First-principles data

When tetragonal Co2CuAl3 in P4/mmm, No. 123 is calculated with PBEsol+SOC, the density of states within about 0.2 eV of the Fermi level is 0.401 states/eV per atom.